Calculated properties

Q: What does r2SCAN meta-GGA give for ordered Cd0.75Zn0.25Se0.75Te0.25 [Cm] (under an applied pressure of 1.5 GPa)?
A: The lowest zone-centre optic mode frequency (negative when imaginary) is 26.33 cm⁻¹.

Task: estimate the DFT (PBEsol) result for barium cadmium silver germanide (BaCd2AgGe) [I4mm].
Answer: lowest zone-centre optic mode frequency (negative when imaginary) 65.14 cm⁻¹, e-ph resistivity at room temperature (I ∥ ab) 21.04 μΩ cm, phonon contribution to the c-axis resistivity at room temperature 13.63 μΩ cm, dimensionless electron–phonon coupling λel-ph 0.322 and electron mean free path λ (300 K) 10.46 nm

Task: estimate the optB88-vdW result for platinum telluride (PtTe5) [Cmmm] (under an applied pressure of 1.5 GPa).
Answer: lowest zone-centre optic mode frequency (negative when imaginary) 22.84 cm⁻¹

Task: estimate the r2SCAN meta-GGA result for yttrium nickel arsenide (YNiAs) [P63mc] (lattice fixed to that of YPdAs).
Answer: lowest zone-centre optic mode frequency (negative when imaginary) 40.76 cm⁻¹

Q: What does HSE06 hybrid DFT give for ruthenium nitride (RuN2) [Pnnm] (under an applied pressure of 9 GPa)?
A: The lowest zone-centre optic mode frequency (negative when imaginary) is 180.2 cm⁻¹.

Q: What does DFT (PBEsol) give for ScPd2Ga intermetallic [P63/mmc]?
A: The lowest zone-centre optic mode frequency (negative when imaginary) is 65.51 cm⁻¹, the e-ph resistivity at room temperature (I ∥ ab) is 19.10 μΩ cm, the phonon contribution to the c-axis resistivity at room temperature is 38.46 μΩ cm, the dimensionless electron–phonon coupling λel-ph is 0.477 and the electron mean free path λ (300 K) is 5.062 nm.

Task: estimate the MACE-MPA-0 (machine-learned potential) result for Y3LuB4 [Cm] (+1.6% biaxial strain in the (001) plane, other dimensions held).
Answer: lowest zone-centre optic mode frequency (negative when imaginary) 78.82 cm⁻¹

Task: estimate the HSE06 hybrid DFT result for CaPdAl6 intermetallic [P4/mmm].
Answer: lowest zone-centre optic mode frequency (negative when imaginary) 107.7 cm⁻¹

Task: estimate the SOGGA result for MnNi2Al3 [P4/mmm].
Answer: lowest zone-centre optic mode frequency (negative when imaginary) 150.2 cm⁻¹

Q: What does DFT (PBEsol) give for K2H2S [C2/c]?
A: The lowest zone-centre optic mode frequency (negative when imaginary) is -106.9 cm⁻¹, the direction-averaged optical dielectric constant is 3.370 and the orientationally averaged refractive index in the long-wavelength limit is 1.836.

Task: estimate the DFT (PBEsol) result for potassium thallium vanadium selenide (K2TlVSe4) [I-42m] (uniaxial strain ∥ [001]: +2%, transverse dimensions constant).
Answer: lowest zone-centre optic mode frequency (negative when imaginary) 43.07 cm⁻¹

Q: What does DFT (PBEsol) give for Lu2CoNi3 intermetallic [R-3m]?
A: The lowest zone-centre optic mode frequency (negative when imaginary) is 122.7 cm⁻¹.